| Compound | Case | Theory | Remark | E$_{seg}$ at the most stable site, relative to a bulk IrAl interstitial site (negative = bound) [eV] |
|---|---|---|---|---|
| boron interstitial at the coincident-site interface joining IrAl(110) to the Ta-terminated WC-type TaN(0001) face | one impurity atom per 1.14 nm², near-coincidence match of 9:16 surface cells, in-plane rotation 5.9°, misfit accommodated by straining TaN -0.4% and -4.2% | PBEsol | not checked against measurements; an idealized interface, with no sites tried inside the TaN | -4.16 |